Relaxed structures from a DFT study of Cd on Al's site at the Sb core of the 90° Shockley partial in AlSb (F-43m)

They can include metastable forms and reference structures, such as a clean host or a free molecule. Learned potentials proposed many of the starting structures, and made any amorphous part.

The defect in the dipole's cell (Al287CdSb288, charge -2, net moment 1 μB), relaxed in r2SCAN:
576
Lattice="21.3824 -21.4636 0.0156 23.9224 21.4636 -0.0279 0 0 17.4789" pbc="T T T"
Sb 22.249 -18.338 0.03
Al 24.745 -17.434 0.027
Sb 17.065 -14.754 0.02
Sb 24.637 -14.756 0.015
Al 19.592 -13.858 0.021
Al 27.124 -13.816 0.005
Sb 11.958 -11.167 0.029
Sb 19.561 -11.173 0.014
Al 22.088 -10.282 0.01
Sb 22.127 -7.601 0.008
Al 9.372 -6.664 0.023
Al 17.094 -6.69 0.003
Al 24.652 -6.7 0.001
Al 32.145 -6.738 0.01
Sb 32.22 -4.065 0.003
Sb 39.49 -4.148 -0.001
Sb 9.279 -3.985 0.026
Sb 24.785 -4.02 -0.003
Al 4.179 -3.12 0.028
Al 19.79 -3.126 -0.001
Sb 20.162 -0.465 -0.005
Sb 41.688 -0.47 -0.006
Sb 23.028 3.125 -0.006
Sb 38.566 3.061 0.008
Sb 15.638 3.262 -0.009
Al 25.569 4.036 -0.009
Al 41.085 4.021 0.005
Al 18.13 4.083 -0.001
Sb 18.205 6.737 0.002
Sb 25.691 6.713 -0.002
Sb 33.313 6.693 0.043
Al 20.706 7.618 -0.002
Al 28.23 7.599 0.003
Al 35.871 7.583 0.004
Sb 20.728 10.283 0.005
Sb 28.267 10.283 0.003
Al 15.721 11.126 0.017
Al 23.233 11.186 -0.001
Al 30.799 11.184 0.015
Sb 23.192 13.859 0.002
Sb 30.771 13.869 0.002
Al 18.192 14.666 0
Al 25.701 14.759 0
Sb 25.59 17.433 -0.001
Al 20.553 18.312 0
Sb 3.81 -0.452 0.117
Al 8.665 0.432 0.068
Al 1.265 0.456 0.063
Al 33.3 3.993 0.058
Sb 15.695 13.78 0.055
Al 34.75 -3.253 0.211
Al 15.097 0.675 0.319
Sb 35.3 -0.673 0.784
Al 12.734 0.664 1.404
Sb 13.324 -3.889 2.023
Sb 37.916 -0.682 1.992
Al 13.262 -6.594 2.122
Sb 31.335 -0.495 2.087
Al 26.478 0.461 2.092
Sb 11.941 3.172 2.059
Al 7.068 4.078 2.146
Al 14.387 4.15 2.148
Al 9.476 7.634 2.119
Sb 18.48 -18.328 2.209
Al 20.991 -17.425 2.212
Sb 20.87 -14.75 2.203
Sb 28.367 -14.724 2.172
Al 15.747 -13.896 2.203
Al 23.383 -13.858 2.197
Sb 15.747 -11.189 2.194
Sb 23.344 -11.181 2.19
Sb 30.829 -11.179 2.163
Al 33.349 -10.357 2.176
Al 18.287 -10.283 2.2
Al 25.853 -10.276 2.188
Al 10.696 -10.227 2.217
Sb 33.341 -7.714 2.178
Sb 18.33 -7.592 2.204
Sb 25.884 -7.604 2.183
Sb 10.709 -7.513 2.206
Al 20.874 -6.704 2.193
Al 28.398 -6.717 2.173
Sb 5.498 -3.993 2.22
Sb 21.009 -4.023 2.196
Sb 28.498 -4.042 2.165
Al 38.274 -3.321 2.207
Al 31.014 -3.171 2.175
Al 15.969 -3.066 2.161
Al 23.555 -3.113 2.176
Sb 23.911 -0.446 2.16
Al 19.042 0.445 2.215
Al 42.809 0.468 2.195
Sb 4.609 3.116 2.194
Sb 19.297 3.119 2.185
Sb 26.838 3.127 2.163
Al 37.172 3.873 2.19
Al 21.807 4.028 2.184
Al 29.423 3.989 2.165
Sb 37.129 6.604 2.182
Sb 21.928 6.703 2.185
Sb 29.507 6.685 2.18
Sb 14.454 6.791 2.181
Al 16.967 7.609 2.188
Al 24.444 7.613 2.184
Al 32.056 7.59 2.232
Sb 16.976 10.263 2.201
Sb 24.485 10.291 2.188
Sb 32.087 10.294 2.206
Al 19.474 11.158 2.194
Al 27.007 11.193 2.188
Sb 19.433 13.821 2.202
Sb 26.982 13.875 2.189
Al 21.922 14.74 2.19
Al 29.506 14.789 2.193
Sb 21.805 17.411 2.188
Al 24.291 18.327 2.182
Sb 23.949 21 2.199
Al 35.844 -6.878 2.294
Al 8.024 -3.039 2.252
Sb 16.549 -0.447 2.255
Al 5.12 0.462 2.273
Sb 34.518 3.036 2.287
Sb 35.811 -4.241 2.407
Sb 7.72 -0.365 2.423
Al 33.797 0.434 2.62
Sb 12.774 -0.403 3.936
Al 30.11 0.445 4.241
Sb 14.506 -7.52 4.343
Sb 32.088 -4.256 4.343
Al 27.298 -3.127 4.346
Al 12.167 -3 4.268
Sb 27.592 -0.455 4.318
Sb 41.503 -0.465 4.317
Al 38.909 0.431 4.293
Sb 15.554 3.112 4.312
Al 10.74 4.119 4.269
Sb 10.723 6.774 4.292
Sb 22.252 -18.336 4.397
Al 24.751 -17.434 4.394
Sb 17.061 -14.763 4.385
Sb 24.628 -14.763 4.383
Al 19.59 -13.866 4.385
Al 27.127 -13.866 4.372
Sb 11.959 -11.188 4.392
Sb 19.562 -11.184 4.379
Sb 27.076 -11.2 4.369
Al 22.088 -10.291 4.375
Al 29.581 -10.325 4.353
Al 14.485 -10.233 4.37
Sb 29.574 -7.673 4.359
Sb 22.128 -7.612 4.37
Al 32.097 -6.889 4.362
Al 17.069 -6.659 4.386
Al 24.648 -6.705 4.364
Al 9.455 -6.541 4.397
Sb 39.48 -4.107 4.433
Sb 17.168 -3.97 4.394
Sb 24.775 -4.029 4.356
Sb 9.487 -3.809 4.401
Al 4.147 -3.128 4.392
Al 19.758 -3.107 4.378
Sb 3.785 -0.458 4.391
Sb 20.149 -0.446 4.449
Al 15.274 0.426 4.412
Al 1.255 0.459 4.385
Al 22.706 0.454 4.379
Sb 23.044 3.122 4.363
Sb 30.667 3.087 4.379
Sb 38.555 3.1 4.366
Sb 8.246 3.257 4.363
Al 18.056 4.008 4.362
Al 25.584 4.03 4.352
Al 41.094 4.017 4.359
Sb 33.318 6.647 4.431
Sb 18.171 6.682 4.372
Sb 25.706 6.713 4.361
Al 13.218 7.643 4.362
Al 20.677 7.584 4.37
Al 28.245 7.611 4.361
Al 35.873 7.558 4.376
Sb 13.21 10.287 4.367
Sb 20.712 10.256 4.376
Sb 28.294 10.304 4.366
Al 15.733 11.1 4.4
Al 23.216 11.171 4.373
Al 30.827 11.234 4.382
Sb 15.717 13.741 4.444
Sb 23.178 13.846 4.375
Sb 30.839 13.938 4.371
Al 18.186 14.693 4.397
Al 25.686 14.749 4.37
Sb 25.566 17.423 4.368
Al 20.544 18.33 4.367
Al 33.296 3.937 4.48
Al 34.518 -3.309 4.563
Al 8.836 0.669 4.703
Sb 33.986 -0.689 5.065
Al 11.193 0.658 5.786
Sb 31.353 -0.679 6.304
Sb 11.917 3.171 6.436
Sb 30.831 -11.185 6.537
Al 28.371 -6.761 6.546
Al 13.258 -6.599 6.55
Sb 28.433 -4.098 6.541
Sb 21.021 -4.031 6.547
Sb 13.314 -3.89 6.541
Al 30.95 -3.309 6.521
Al 23.565 -3.122 6.545
Sb 37.881 -0.494 6.535
Al 26.448 0.476 6.524
Al 42.759 0.45 6.517
Sb 26.82 3.139 6.545
Al 14.409 4.041 6.51
Al 21.795 4.01 6.543
Al 29.388 4.024 6.541
Sb 14.44 6.707 6.529
Al 9.483 7.622 6.493
Al 24.44 7.597 6.546
Sb 26.971 13.855 6.549
Al 29.49 14.766 6.548
Sb 23.951 21.015 6.538
Sb 18.454 -18.339 6.579
Al 20.973 -17.44 6.579
Sb 20.855 -14.762 6.574
Sb 28.364 -14.719 6.573
Al 15.791 -13.85 6.571
Al 23.371 -13.871 6.569
Sb 15.767 -11.157 6.551
Sb 23.328 -11.195 6.563
Al 18.305 -10.274 6.562
Al 25.837 -10.296 6.552
Al 33.341 -10.33 6.567
Al 10.698 -10.241 6.578
Sb 33.329 -7.685 6.574
Sb 18.346 -7.592 6.554
Sb 25.857 -7.627 6.552
Sb 10.709 -7.526 6.576
Al 35.837 -6.846 6.627
Al 20.886 -6.707 6.555
Sb 5.471 -4.024 6.565
Al 38.2 -3.172 6.587
Al 7.985 -3.062 6.565
Al 15.926 -3.036 6.602
Sb 23.925 -0.457 6.553
Al 4.904 0.451 6.612
Al 18.828 0.45 6.618
Sb 4.602 3.127 6.567
Sb 19.27 3.108 6.551
Al 37.277 4 6.591
Al 7.07 4.085 6.575
Sb 21.922 6.689 6.55
Sb 29.496 6.709 6.553
Sb 37.188 6.692 6.563
Al 16.946 7.578 6.56
Al 32.049 7.593 6.594
Sb 16.97 10.236 6.584
Sb 24.481 10.276 6.552
Sb 32.085 10.295 6.568
Al 19.468 11.145 6.563
Al 27.002 11.175 6.55
Sb 19.435 13.81 6.574
Al 21.919 14.75 6.558
Sb 21.803 17.426 6.557
Al 24.292 18.339 6.552
Sb 35.79 -4.203 6.691
Sb 7.39 -0.442 6.658
Sb 34.73 3.091 6.666
Sb 16.218 -0.364 6.771
Al 35.4 0.484 6.956
Sb 11.157 -0.429 8.297
Al 11.798 -3.028 8.628
Sb 27.738 -0.455 8.648
Al 30.333 0.445 8.59
Al 10.751 4.105 8.634
Al 27.117 -13.825 8.745
Sb 27.082 -11.165 8.74
Al 14.496 -10.267 8.743
Al 22.085 -10.284 8.749
Al 29.594 -10.297 8.723
Sb 14.538 -7.571 8.712
Sb 22.122 -7.604 8.747
Sb 29.602 -7.637 8.733
Al 17.093 -6.693 8.743
Al 24.647 -6.704 8.741
Sb 32.147 -4.126 8.744
Sb 17.225 -4.016 8.736
Sb 24.775 -4.025 8.737
Al 19.791 -3.129 8.738
Al 27.304 -3.117 8.726
Sb 20.162 -0.467 8.732
Sb 41.613 -0.465 8.728
Al 22.689 0.456 8.716
Sb 8.308 3.122 8.727
Sb 23.028 3.122 8.732
Sb 30.697 3.105 8.697
Sb 15.638 3.263 8.732
Al 25.567 4.033 8.729
Al 18.13 4.081 8.741
Sb 18.205 6.735 8.747
Sb 25.69 6.71 8.736
Sb 10.716 6.757 8.677
Al 13.223 7.604 8.713
Al 20.707 7.614 8.737
Al 28.228 7.598 8.741
Sb 13.216 10.254 8.72
Sb 20.73 10.279 8.745
Sb 28.267 10.282 8.741
Al 23.233 11.187 8.737
Sb 23.192 13.86 8.739
Sb 30.771 13.871 8.739
Al 18.171 14.709 8.744
Al 25.701 14.76 8.736
Sb 25.59 17.435 8.731
Al 20.529 18.324 8.74
Sb 22.243 -18.341 8.766
Al 24.74 -17.439 8.764
Sb 17.063 -14.755 8.763
Sb 24.63 -14.762 8.754
Al 19.59 -13.859 8.762
Sb 11.958 -11.182 8.768
Sb 19.558 -11.175 8.754
Al 32.112 -6.783 8.755
Al 9.373 -6.665 8.762
Sb 39.449 -4.093 8.76
Sb 9.281 -3.986 8.765
Al 4.178 -3.117 8.763
Sb 3.799 -0.451 8.841
Al 8.668 0.433 8.807
Al 39.064 0.392 8.76
Al 1.25 0.453 8.775
Sb 38.574 3.067 8.77
Al 33.315 3.932 8.816
Al 41.09 4.022 8.75
Sb 33.326 6.646 8.769
Al 35.874 7.565 8.755
Al 15.72 11.128 8.763
Al 30.798 11.187 8.751
Sb 15.689 13.782 8.805
Al 34.648 -3.283 8.902
Al 15.098 0.675 9.059
Sb 35.049 -0.698 9.285
Al 12.735 0.665 10.144
Sb 13.325 -3.889 10.762
Sb 31.281 -0.503 10.847
Al 26.462 0.46 10.839
Sb 11.942 3.173 10.799
Sb 20.869 -14.752 10.942
Sb 28.366 -14.725 10.912
Al 23.381 -13.86 10.937
Sb 15.747 -11.191 10.936
Sb 23.34 -11.184 10.93
Sb 30.83 -11.179 10.903
Al 33.351 -10.354 10.918
Al 18.286 -10.284 10.941
Al 25.848 -10.281 10.929
Sb 33.342 -7.712 10.92
Sb 18.33 -7.593 10.944
Sb 25.875 -7.609 10.925
Sb 10.71 -7.514 10.943
Al 20.873 -6.705 10.934
Al 28.388 -6.725 10.917
Al 13.263 -6.595 10.86
Sb 28.482 -4.051 10.912
Sb 21.008 -4.024 10.938
Al 30.994 -3.179 10.927
Al 15.97 -3.067 10.9
Al 23.553 -3.116 10.92
Sb 37.791 -0.554 10.882
Sb 23.9 -0.448 10.902
Al 42.82 0.465 10.907
Sb 4.607 3.116 10.931
Sb 19.299 3.116 10.926
Sb 26.834 3.126 10.901
Al 21.808 4.025 10.923
Al 29.418 3.992 10.908
Al 7.066 4.077 10.885
Al 14.387 4.152 10.888
Sb 37.131 6.592 10.934
Sb 21.93 6.7 10.923
Sb 29.506 6.688 10.916
Sb 14.454 6.793 10.922
Al 9.477 7.635 10.859
Al 16.966 7.614 10.93
Al 24.444 7.612 10.922
Sb 16.974 10.268 10.945
Sb 24.486 10.291 10.925
Sb 32.088 10.29 10.932
Al 19.472 11.163 10.926
Al 27.007 11.194 10.925
Sb 19.431 13.826 10.925
Sb 26.982 13.876 10.925
Al 21.921 14.744 10.922
Al 29.505 14.791 10.929
Sb 21.805 17.413 10.915
Al 24.291 18.327 10.911
Sb 23.958 21 10.915
Sb 18.477 -18.331 10.954
Al 20.986 -17.428 10.951
Al 15.746 -13.9 10.95
Al 10.697 -10.229 10.954
Al 35.831 -6.822 11.024
Sb 5.497 -3.991 10.955
Al 38.244 -3.171 10.956
Al 8.023 -3.038 10.989
Sb 16.55 -0.448 10.994
Al 19.044 0.442 10.954
Al 5.114 0.461 11.002
Sb 34.527 3.004 11.042
Al 37.181 3.855 10.96
Al 32.059 7.584 10.951
Sb 35.798 -4.18 11.108
Sb 7.715 -0.365 11.157
Al 33.763 0.397 11.3
Sb 12.774 -0.403 12.676
Al 12.166 -2.999 13.006
Al 39.076 0.423 13.025
Al 30.08 0.453 12.992
Al 10.74 4.122 13.009
Sb 10.724 6.777 13.032
Sb 22.25 -18.338 13.135
Al 24.749 -17.436 13.133
Sb 17.07 -14.759 13.128
Sb 24.628 -14.765 13.122
Al 19.595 -13.863 13.125
Al 27.126 -13.867 13.112
Sb 11.96 -11.181 13.131
Sb 19.566 -11.181 13.12
Sb 27.076 -11.202 13.109
Al 22.09 -10.289 13.116
Al 29.58 -10.327 13.093
Al 14.486 -10.229 13.109
Sb 29.573 -7.676 13.1
Sb 22.129 -7.611 13.112
Sb 14.506 -7.517 13.082
Al 32.094 -6.888 13.102
Al 17.07 -6.657 13.126
Al 24.648 -6.704 13.108
Al 9.454 -6.539 13.134
Sb 32.098 -4.261 13.083
Sb 39.492 -4.105 13.12
Sb 17.168 -3.969 13.134
Sb 24.775 -4.029 13.102
Sb 9.485 -3.807 13.139
Al 4.147 -3.129 13.129
Al 19.759 -3.107 13.119
Al 27.299 -3.128 13.096
Sb 3.788 -0.458 13.124
Sb 27.572 -0.455 13.065
Sb 41.636 -0.459 13.082
Al 1.26 0.458 13.111
Al 22.705 0.455 13.124
Sb 15.554 3.112 13.051
Sb 23.044 3.123 13.104
Sb 30.662 3.093 13.114
Sb 38.566 3.083 13.136
Sb 8.245 3.258 13.102
Al 18.057 4.008 13.101
Al 25.584 4.031 13.091
Al 41.086 4.019 13.107
Sb 18.172 6.682 13.111
Sb 25.707 6.715 13.1
Al 13.219 7.648 13.103
Al 20.678 7.584 13.106
Al 28.246 7.614 13.098
Al 35.873 7.566 13.117
Sb 13.212 10.293 13.108
Sb 20.714 10.255 13.107
Sb 28.294 10.307 13.104
Al 15.728 11.13 13.135
Al 23.217 11.172 13.109
Al 30.829 11.231 13.113
Sb 23.179 13.846 13.108
Sb 30.839 13.937 13.107
Al 18.19 14.704 13.115
Al 25.686 14.749 13.106
Sb 25.566 17.423 13.101
Al 20.559 18.332 13.102
Sb 20.148 -0.447 13.191
Al 15.274 0.426 13.151
Al 33.288 3.967 13.208
Sb 33.311 6.67 13.152
Sb 15.709 13.777 13.173
Al 34.518 -3.274 13.28
Al 8.83 0.669 13.441
Sb 34.061 -0.668 13.768
Al 11.189 0.657 14.523
Sb 31.399 -0.67 14.998
Sb 38.039 -0.559 15.216
Sb 11.915 3.17 15.175
Al 14.409 4.04 15.249
Al 9.485 7.627 15.234
Sb 18.463 -18.339 15.323
Al 20.977 -17.438 15.322
Sb 20.862 -14.759 15.314
Sb 28.366 -14.716 15.313
Al 23.376 -13.868 15.309
Al 15.8 -13.832 15.308
Sb 23.334 -11.191 15.304
Sb 30.836 -11.178 15.278
Sb 15.774 -11.143 15.291
Al 18.31 -10.266 15.302
Al 25.842 -10.291 15.292
Al 33.346 -10.317 15.308
Al 10.697 -10.234 15.315
Sb 33.343 -7.67 15.312
Sb 18.349 -7.586 15.294
Sb 25.865 -7.622 15.294
Sb 10.708 -7.52 15.315
Al 28.38 -6.754 15.287
Al 20.889 -6.703 15.296
Al 13.258 -6.595 15.288
Sb 28.459 -4.092 15.284
Sb 5.469 -4.025 15.304
Sb 21.022 -4.028 15.289
Sb 13.313 -3.887 15.28
Al 30.976 -3.285 15.254
Al 38.271 -3.199 15.302
Al 7.982 -3.062 15.304
Al 23.565 -3.119 15.289
Al 15.925 -3.034 15.341
Sb 23.925 -0.455 15.299
Al 26.448 0.478 15.274
Al 42.846 0.459 15.27
Sb 4.601 3.127 15.307
Sb 19.271 3.109 15.291
Sb 26.819 3.142 15.286
Al 21.796 4.013 15.283
Al 29.387 4.029 15.277
Al 37.245 4.026 15.318
Al 7.07 4.087 15.314
Sb 14.44 6.707 15.268
Sb 21.922 6.692 15.289
Sb 29.495 6.715 15.292
Sb 37.201 6.718 15.302
Al 16.944 7.584 15.294
Al 24.442 7.599 15.285
Al 32.047 7.605 15.325
Sb 16.968 10.244 15.313
Sb 24.481 10.278 15.291
Sb 32.083 10.304 15.305
Al 19.47 11.141 15.293
Al 27.003 11.176 15.29
Sb 19.441 13.802 15.292
Sb 26.969 13.856 15.289
Al 21.925 14.745 15.296
Al 29.49 14.764 15.287
Sb 21.814 17.418 15.291
Al 24.302 18.335 15.293
Sb 24.013 21.015 15.294
Al 35.844 -6.801 15.366
Sb 35.819 -4.153 15.421
Sb 7.385 -0.442 15.398
Al 4.897 0.45 15.354
Al 18.829 0.451 15.359
Sb 34.683 3.22 15.394
Sb 16.218 -0.363 15.51
Cd 35.553 0.604 15.756
Sb 11.154 -0.429 17.036
Al 30.377 0.444 17.289
Al 11.796 -3.027 17.368
Sb 27.768 -0.449 17.385
Al 39.165 0.405 17.371
Sb 30.7 3.113 17.433
Al 10.75 4.104 17.372
Sb 10.716 6.757 17.416
Sb 27.094 -11.152 17.48
Al 14.497 -10.259 17.481
Al 29.608 -10.277 17.462
Sb 14.539 -7.565 17.451
Sb 29.631 -7.61 17.472
Sb 17.224 -4.013 17.475
Al 27.315 -3.109 17.459
Al 22.688 0.459 17.46
Sb 8.307 3.121 17.467
Al 13.223 7.604 17.451
Sb 13.217 10.253 17.459
